Calculated properties

Task: estimate the r2SCAN result for LuMgAu2 (Fm-3m).
Answer: ΔE_f -0.80 eV per atom

Task: estimate the r²SCAN+U result for KZrTi2O6 (P21) (remark: the magnetic order is undecided).
Answer: largest local moment 0.62 μ_B, net magnetization 0.00 T and energy by which FM order is favored over the best competing order 0.0 meV per magnetic atom

Q: What does r²SCAN linear response, Monte Carlo give for CoO (P4/nmm, tetragonal)?
A: The linear-response Néel temperature T_N is 254 K.
When CoO (Fm-3m) is measured, the Néel temperature is 291 K (bulk).

Task: estimate the r²SCAN+rVV10 result for Ca2TlN (Cmcm, orthorhombic).
Answer: magnetization M 0.00 μB per atom

Q: What does r2SCAN give for B2 ScCd (Pm-3m, cubic)?
A: The mass density is 5.98 g/cm³, the cohesion energy is 2.87 eV per atom and the density of states at the Fermi level is 0.81 per eV per atom.

Task: estimate the r2SCAN result for HfSiS (P4/nmm).
Answer: bulk elastic modulus 140 GPa

Task: estimate the PBE result for Rh2PtAl4 (P4/mmm, tetragonal).
Answer: average volume per atom 15.3 Å³/atom

Task: estimate the r²SCAN+rVV10 result for UO2F2 (R-3m).
Answer: mass density 6.67 g/cm³, energy relative to competing phases -97 meV per atom and cohesion energy 6.16 eV per atom
Experiment gives it a density of 6.37 g/cm³ (calculated from X-ray cell, X-ray diffraction).

Q: What does r2SCAN give for Sr2CoO4 (P2_1/m, monoclinic)?
A: The calculated direct gap E_g^dir is 1.51 eV.

Q: What does r²SCAN+rVV10 give for GaAlPoTe4 (I-4)?
A: The ΔE_f is -0.36 eV per atom.

Task: estimate the r2SCAN result for Li3NbSiN4 (I-4, tetragonal).
Answer: ΔE_f -1.05 eV per atom

Q: What does r²SCAN+U give for CuCrCl4F (C2/c)?
A: The ΔE_f is -1.40 eV per atom.

Task: estimate the r2SCAN result for Tl4Mn3Cl12 (I4/mmm, tetragonal).
Answer: calculated band gap 0.28 eV

Task: estimate the r2SCAN result for ReOs9 (R3m, rhombohedral).
Answer: mass density 22.37 g/cm³, energy relative to competing phases 50 meV per atom, cohesion energy 8.05 eV per atom and density of states at the Fermi level 0.58 per eV per atom

Task: estimate the PBE result for Na3Mn2Sn2S8 (P2, monoclinic).
Answer: magnetization M 0.00 μB per atom

Task: estimate the r²SCAN+U result for KFeGeO4 (P6_3, hexagonal).
Answer: largest local moment 3.78 μ_B, net magnetization 0.00 T and energy by which FM order is favored over the best competing order -12.4 meV per magnetic atom

Task: estimate the PBE result for YbI2 (Cmce, orthorhombic).
Answer: ΔE_f -1.52 eV per atom

Q: What does r2SCAN give for TaZnGa (P4122)?
A: The shear elastic modulus is 115 GPa and the elastic modulus (E) is 282 GPa.

Task: estimate the PBE+U result for SrMn5O6 (P31m).
Answer: ΔE_f -2.16 eV per atom

Task: estimate the r2SCAN result for Tl4Cu3F12 (Immm).
Answer: average volume per atom 15.5 Å³/atom

Task: estimate the HSE06 result for K2CoO3 (Cmcm).
Answer: ΔE_f -1.32 eV per atom

Task: estimate the r²SCAN+rVV10 result for Cs4CrAgAs3 (Pm, monoclinic).
Answer: mass density 4.85 g/cm³, energy relative to competing phases 16 meV per atom and cohesion energy 2.64 eV per atom

Q: What does r²SCANh give for La2Nb2N5F (Cm, monoclinic)?
A: The ΔE_f is -1.85 eV per atom.

Q: What does r²SCAN+U give for clinopyroxene MgFeSi2O6 (C2/c, monoclinic)?
A: The average volume per atom is 10.5 Å³/atom.

Task: estimate the HSE06 result for Ba3GaSiH5 (R3m).
Answer: calculated band gap 1.25 eV

Q: What does r2SCAN give for Li6Cd5Se6S2 (P-4m2)?
A: The mass density is 4.35 g/cm³, the energy relative to competing phases is 26 meV per atom and the cohesion energy is 2.97 eV per atom.

Task: estimate the r2SCAN result for Na2CoO3 (Ama2, orthorhombic).
Answer: mass density 2.91 g/cm³, energy relative to competing phases 79 meV per atom and cohesion energy 3.96 eV per atom

Task: estimate the HSE06+D3 result for rutile TiO2 (P42/mnm).
Answer: calculated band gap 3.47 eV
Measurements on it find a band gap of 3.01 eV (rutile).

Task: estimate the HSE06 result for ZrBr (R-3m).
Answer: calculated band gap 0.00 eV

Q: What does PBE give for Th3P4-type Zr3N4?
A: The bulk elastic modulus is 190 GPa.
Experiment gives it a bulk modulus of 224 GPa (cubic).

Task: estimate the r2SCAN result for Ce4AuN4Br3 (Amm2, orthorhombic).
Answer: bulk elastic modulus 43 GPa

Q: What does r²SCAN+rVV10 give for CsNbI6 (C2/c)?
A: The mass density is 5.10 g/cm³, the energy relative to competing phases is -11 meV per atom and the cohesion energy is 2.90 eV per atom.